Crystal  Symmetry  Functional  Shear modulus G [GPa]  Young's modulus [GPa]  Negative ratio of transverse to axial strain  ρ [g cm⁻³]  B [GPa]  Universal anisotropy factor AU  experiment
AgC3O2N4H3  P-1  r2SCAN+rVV10  10.7  28.2  0.31  2.95  20.0  4.0  -
CoFeO6Sb  P-31c  r2SCAN+U  99.1  255  0.28  5.99  191  0.17  -
C4ScZr3  P2/c  DFT (r2SCAN)  144  352  0.22  5.86  210  0.01  -
C12H16F6N2O4V2  P-1  r2SCAN+rVV10  10.9  29.5  0.35  2.02  27.7  12  -
poitevinite (CuSO4·H2O)  -  DFT (r2SCAN)  25.8  65.3  0.27  3.33  42.2  1.3  -
KHoW2O8  C2/c  DFT (r2SCAN)  45.8  120  0.31  7.43  104  0.88  -
CMn2SiZr  Cmcm  DFT (r2SCAN)  87.8  223  0.27  6.25  160  0.47  -
A-site-ordered perovskite CaCu3Mn4O12  -  r2SCAN+U  132  330  0.25  5.72  220  0.11  -
stage-1 C8K  -  DFT (r2SCAN)  78.6  191  0.21  1.99  46.0  58  -
Cr2LuSi2  I4/mmm  DFT (r2SCAN)  67.8  167  0.23  6.85  104  0.62  -
IrTa2W  P4/mmm  DFT (r2SCAN)  112  295  0.32  18.7  277  0.13  -
Ca2O6TiZr  P2_1/c  DFT (r2SCAN)  100  253  0.26  4.36  176  0.07  -
Cu2MnSc3  P4/mmm  DFT (r2SCAN)  46.6  117  0.26  4.93  80.4  0.18  -
As4Ca2MgNi3  P-4m2  DFT (r2SCAN)  40.8  107  0.31  5.54  91.0  0.16  -
HfMnRhTi  P4mm  DFT (r2SCAN)  89.4  232  0.30  10.6  194  0.36  -
CuIrLaZn  R3m  DFT (r2SCAN)  30.5  82.4  0.35  9.62  90.9  0.33  -
Ho3Ru2Ge3  Cmcm  DFT (r2SCAN)  62.4  158  0.27  9.65  113  0.16  -
C10H18O6  P2_1/c  r2SCAN+rVV10  10.0  25.0  0.25  1.62  16.2  1.3  -
AsMoTi  P-62m  DFT (r2SCAN)  91.9  238  0.30  7.82  195  0.12  -
InPd9Sb2  P4/mmm  DFT (r2SCAN)  53.6  145  0.35  11.3  162  0.18  -
La3Ru2  R-3c  DFT (r2SCAN)  13.5  36.6  0.35  7.20  41.9  0.62  -
C4H6MnO5  Pna2_1  r2SCAN+U+rVV10  10.1  27.4  0.35  2.00  30.8  6.2  -
Cs2KRhF6  Fm-3m  DFT (r2SCAN)  19.6  50.6  0.29  4.66  40.8  0.95  density = 4.59 g/cm³ (elpasolite, powder)
Ca2F6Pd  Cmce  DFT (r2SCAN)  37.8  98.9  0.31  4.12  84.7  0.11  -